hydroxylated monoclinic HfO2(-111) slab carrying 2.3 bridging and 2.3 terminal OH groups per square nanometer, loss peak (mostly the O-H stretch of OH bonded to Hf) in the infrared difference spectrum (after less before, reacting groups only, field normal to the surface, 20 cm-1 line width) of the step OH* + EtSH → SEt* + H2O, 1.3 nm² per periodic cell | r²SCAN+rVV10 (remark: not checked against measurements; the product may have lower forms) | infrared intensity lost (per cell, as that of one line of the same height): 13 km/mol
gaseous GaMe(PH3), name: methyl(phosphine)gallium | CCSD(T)//ωB97X-D3(BJ) (remark: not checked against measurements; a structure keeps a stray imaginary mode; more diffuse functions might bind the anion more; the ion is at best metastable) | adiabatic electron affinity: -0.05 eV | anion vertical detachment energy: 0.13 eV